First-principles data

* KBaUBr6 (space group P-31c): r²SCAN+U mean energy of the filled uranium 5f states measured from the valence band edge -0.08 eV, 4p-projected electron count per Br site in the occupied bands 5.6, mean energy of the filled bromine 4p states measured from the valence band edge -3.26 eV